Calculated properties

(11-20)-oriented ordered Cd0.5Zn0.5Se0.75Te0.25 surface (R3m), 4.2 Å thick film by r²SCAN -> electron affinity 3.5 eV
F2O6P2Zr (P-3m1), freestanding sheet, 3 layers thick by rVV10 -> electron affinity 3.9 eV